At the PBEsol level, Pb on the Ti site (11-fold site) in hexagonal Ti2Sn intermetallic in P63/mmc (1 in 24) shows a substitutional energy of 2.77 eV.
According to r²SCAN+SOC, W on the Y site (17-fold site) in tetragonal yttrium silicide YSi3 in I4/mmm (1 in 8) has a substitutional energy of 4.10 eV.
At the PET-MAD-S 1.6 (machine-learned potential) level, Al on the Zn site (site 5 of 6) in monoclinic Zn6STe5 in Pm (1 in 12) shows a substitutional energy of 0.38 eV.
According to PET-MAD-S 1.6 (machine-learned potential), Bi on the Sn site (site 4 of 4) in trigonal Au5Cu3Sn8 intermetallic in P-3m1 (1 in 24) has a substitutional energy of 0.24 eV.
At the optPBE-vdW level, Cd substituting for Mg in Mg2LaPd in Cmcm (1 in 12) shows a substitutional energy of -0.18 eV.
At the PBEsol level, Ag substituting for Cu in YCuSnS3 in Ama2 (1 in 6) shows a substitutional energy of 0.49 eV.
At the BEEF-vdW level, Bi on the Nb site in cubic lithium lanthanum niobium oxide Li3LaNb4O12 in Im-3 (1 in 8) (remark: doubtful: it includes the strain energy of another functional's geometry) shows a substitutional energy of 4.40 eV.
At the SevenNet-l3i5 (machine-learned potential) level, S on the Se site in tetragonal zinc iridium selenide ZnIr2Se4 in I41/amd (1 in 16) shows a substitutional energy of -0.19 eV.
According to HSE06, Zr on the Hf site (6-fold site) in orthorhombic hafnium nickel silicide Hf3Ni4Si4 in Immm (1 in 9) has a substitutional energy of -0.36 eV.
At the PBEsol level, Co on the Fe site in hexagonal HfFe6Ge4Si2 in P6/mmm (1 in 18) (remark: doubtful) shows a substitutional energy of -0.05 eV.
At the HSE06 level, Ca on the Mg site in tetragonal ordered Mg0.5Zn0.5La2 in P4/mmm (1 in 4) shows a substitutional energy of 0.77 eV.
At the PBEsol level, Pt substituting for Zn in rock-salt ZnO in Fm-3m (1 in 27) shows a substitutional energy of 3.92 eV.
According to r²SCAN+D3(BJ), Ag on the Zn site (next to 4 Te) in orthorhombic Zn3STe2 in C222 (1 in 12) (remark: doubtful: it includes the strain energy of another functional's geometry) has a substitutional energy of 1.24 eV.
According to BEEF-vdW, Mg on the Zn site in tetragonal SrLa3Zn2 intermetallic in P4/mmm (1 in 8) (remark: doubtful: it includes the strain energy of another functional's geometry) has a substitutional energy of 0.55 eV.
According to SCAN+rVV10, Ir substituting for Cd in wurtzite CdS in P63mc (1 in 18) (remark: doubtful: it includes the strain energy of another functional's geometry) has a substitutional energy of 3.73 eV.
According to HSE06, substitutional Nb in hcp elemental silver (1 in 36) has a substitutional energy of 2.39 eV.